| formula | system | functional | remark | zinc-67 quadrupolar coupling C_Q [MHz] |
|---|---|---|---|---|
| amorphous InGaZnO4 of low density (5.24 g/cm³) | Zn atom (bonded to 4 O at 1.91 to 2.03 Å), defect-free, quenched sample 5 | r2SCAN with semicore states | such values missed their lab check; a learned potential made the glass | 35.6 |